Computed values

Task: estimate the PBEsol result for a Si monomer on Al(100) (remark: the same calculation in r2SCAN+rVV10 missed its lab check on barriers; may be too low, as the atom has already sunk at this saddle).
Answer: barrier for exchange with a surface atom 0.381 eV

Q: What does r2SCAN+rVV10 give for a single W adatom on the Cu_0.75Ni_0.25 top layer of Cu(100) (remark: not checked against measurements; a lower route may have been missed; probably depends on the cell's size; functionals disagree on its spin; the added element's arrangement is assumed)?
A: The barrier for exchange with a surface atom is 0.506 eV.

Q: What does RPBE give for a single Ru adatom on the Ta_0.75Pb_0.25 top layer of Ta(110) (remark: not checked against measurements; the added element's arrangement is assumed)?
A: The barrier for exchange with a surface atom is 0.709 eV.